First-principles data

## cubic In2O3, Mg_In, In site surrounded by 6 O atoms averaging 2.19 Å away, m_tot(q = 0) = 1 μB, m_tot(q = -1) = 0 μB, q = -1 not in its ground-state configuration
DD-r²SCAN results
remark: the same atoms are lower as another defect; from an extrapolated curve; such values missed their lab check
Franck–Condon energy E_FC in final charge state 0, from the ground-state geometry of initial charge state -1: 1.03 eV
Huang–Rhys factor S for relaxation in charge state 0 from the geometry of charge state -1: 31

## a-InGaZnO4 (6.9 OH/nm²), band of the antisymmetric deformation of CH3 bonded to C (2 modes per cell) at the reacting site before the step O-H* + O-ZnEt* → (O)2Zn* + C2H6 (earlier: ZnEt2 binds at O-H and loses Et as C2H6), lateral cell size 1.2 nm²
PBEsol results
remark: such values missed their lab check in r2SCAN+rVV10; one small patch, and a learned potential made the glass
mean harmonic wavenumber weighted by IR intensity: 1424 cm⁻¹

## monoclinic Hf0.5Zr0.5O2, space group P21/c, with Si on 3.12% and Ce on 3.12% of cation sites, stress-free, Hf15Zr15SiCeO64 SQS supercell, one configuration
r2SCAN results
mean static k value at fixed strain: 18.9
lowest principal clamped static permittivity ε^S: 15.9
intermediate principal static dielectric constant (strain-clamped): 19.2
highest principal component of the static clamped-strain permittivity: 21.4

## bismuth adatom on palladium (100)
RPBE results
remark: the same calculation in r2SCAN+rVV10 missed its lab check on barriers; the program warned about an electronic state; the slab's magnetism may be an artefact
ΔE_hop, easy direction: 0.921 eV
E_a for exchange with a surface atom: 0.979 eV